compound  symmetry  functional  result
Cs2CuFeF6  Fm-3m  r2SCAN+U  density 5.25 g/cm³; ΔE vs. competing phases 85 meV/atom
IrIn2  Fddd  r²SCAN  density 11.69 g/cm³; cohesive energy (E_coh) 4.23 eV/atom; density of states at the Fermi energy 0.49 per eV per atom